Formula; Symmetry; Case; Theory; PAW-sphere p spin population of the atom [electrons]
wurtzite OZn; #186; nitrogen-on-oxygen substitution paired with a copper-on-zinc substitution (N_O–Cu_Zn), charge -1, spin 1/2, about C3v symmetry, nucleus: O with 3 Zn at 1.95 Å and 1 Cu at 2.04 Å, 2.04 Å from the atom with the most spin, mean of 3 alike; HSE06; 0.021
B1 MgO; -; lithium-on-magnesium substitution paired with a boron-on-magnesium substitution (Li_Mg–B_Mg), charge -1, spin 1/2, about Cs symmetry, nucleus: O with 1 B at 1.51 Å, 4 Mg at 2.07 to 2.33 Å and 1 Li at 2.13 Å, 1.51 Å from the atom with the most spin, mean of 2 alike; HSE06; 0.024